Computed values

DFT-HSE06 gives the Ru_Ta defect (site 1 of 2) in triclinic BiTaO4 (1 in 4) a unit-cell parameter a of 5.567 angstrom, a unit cell dimension b of 7.668 angstrom, a unit-cell edge length c of 7.732 angstrom, a mean distance between the dopant and its 6 nearest neighbours of 1.938 angstrom and a relative change in mean atomic volume of -2.003 %.
DFT-r2SCAN gives Ag2Zn5Al (I4/mmm) a unit-cell parameter a of 5.547 angstrom and a unit-cell edge length c of 7.862 angstrom.
DFT-r2SCAN gives orthorhombic Zn2SnGeN4 (Pmn21) a unit-cell parameter a of 6.493 angstrom, a unit cell dimension b of 5.708 angstrom, a unit-cell edge length c of 5.343 angstrom, a mass density of 6.342 g cm⁻³, an average nearest-neighbour interatomic distance of 1.933 angstrom and an average nearest-neighbor distance around Ge (CN = 4) of 1.871 angstrom.
DFT-r2SCAN predicts that the Ag_V defect in L10 VRh (1 in 16) has a unit-cell parameter a of 2.726 angstrom, a unit-cell edge length c of 3.633 angstrom, a mean distance between the dopant and its 12 nearest neighbours of 2.728 angstrom and a relative change in mean atomic volume of 0.789 %.
r²SCAN+D3(BJ) predicts that trigonal Zn3In2Se6 (P3m1) has a unit-cell parameter a of 4.027 angstrom and a unit-cell edge length c of 19.24 angstrom.
DFT-r2SCAN predicts that orthorhombic Nb2NiSi2 (Immm) has a unit-cell parameter a of 3.627 angstrom, a unit cell dimension b of 5.038 angstrom and a unit-cell edge length c of 7.735 angstrom.
DFT-r2SCAN gives F substituting for O (6-fold site) in Li3BiO4 (P2/c) (12.5% F) a unit-cell parameter a of 5.491 angstrom, a unit cell dimension b of 6.137 angstrom, a unit-cell edge length c of 5.542 angstrom, a mean distance between the dopant and its 6 nearest neighbours of 2.297 angstrom and a relative change in mean atomic volume of 5.122 %.
DFT-r2SCAN gives the P_S defect (site 1 of 2) in orthorhombic Pb2SSe (Pmmm) (1 in 6) a unit-cell parameter a of 4.253 angstrom, a unit cell dimension b of 6.071 angstrom, a unit-cell edge length c of 12.91 angstrom, a mean distance between the dopant and its 6 nearest neighbours of 2.933 angstrom and a relative change in mean atomic volume of -1.004 %.
DFT-r2SCAN predicts that the Te_I defect in hexagonal SrCaNI (P63mc) (1 in 8) has a unit-cell parameter a of 3.901 angstrom, a unit-cell edge length c of 15.02 angstrom, a mean distance between the dopant and its 6 nearest neighbours of 3.321 angstrom and a relative change in mean atomic volume of -0.316 %.
DFT-r2SCAN predicts that NbWMo2 (Fm-3m) has a unit-cell parameter a of 6.372 angstrom.
DFT-r2SCAN predicts that the O_N defect in rhombohedral Mo3N2 (R-3m) (1 in 14) has a unit-cell parameter a of 2.853 angstrom, a unit-cell edge length c of 23.90 angstrom, a mean distance between the dopant and its 6 nearest neighbours of 2.241 angstrom and a relative change in mean atomic volume of 0.209 %.
DFT-r2SCAN predicts that the Cu_Pt defect in hexagonal Mg6PtGa2 (P-62m) (25% Cu) has a unit-cell parameter a of 7.719 angstrom, a unit-cell edge length c of 3.325 angstrom, a mean distance between the dopant and its 9 nearest neighbours of 2.746 angstrom and a relative change in mean atomic volume of -0.569 %.
r²SCAN+rVV10 gives orthorhombic MgZn2O3 (Amm2) a unit-cell parameter a of 4.315 angstrom, a unit cell dimension b of 3.451 angstrom and a unit-cell edge length c of 17.89 angstrom.
DFT-HSE06 gives the P_S defect in tetragonal ZnGa2S4 (P-42m) (1 in 16) a unit-cell parameter a of 5.211 angstrom, a unit-cell edge length c of 5.463 angstrom, a mean distance between the dopant and its 3 nearest neighbours of 2.340 angstrom and a relative change in mean atomic volume of 0.892 %.
DFT-r2SCAN predicts that the Se_S defect (site 2 of 3) in wurtzstannite Cu2HgGeS4 (1 in 16) has a unit-cell parameter a of 7.731 angstrom, a unit cell dimension b of 6.556 angstrom, a unit-cell edge length c of 6.343 angstrom, a mean distance between the dopant and its 4 nearest neighbours of 2.460 angstrom and a relative change in mean atomic volume of 0.961 %.
DFT-r2SCAN gives the Pb_Ge defect in β-MoGe2 (I4/mmm) (1 in 18) a unit-cell parameter a of 3.344 angstrom, a unit-cell edge length c of 8.287 angstrom, a mean distance between the dopant and its 10 nearest neighbours of 2.818 angstrom and a relative change in mean atomic volume of 2.666 %.